First-principles data

B2 PdAl (Pm-3m), (110) surface, 4.4 Å film by GGA-PBE → surface energy σ 1.21 J/m²
GaAlAs2 (gallium aluminum arsenide) (P1), neutral aluminum vacancy (site 3 of 3), 24-atom simulation cell by DFT-LDA (remark: doubtful) → total spin magnetic moment of the cell 0.000 Bohr magnetons, highest spin magnetic moment among all atomic sites 0.000 Bohr magnetons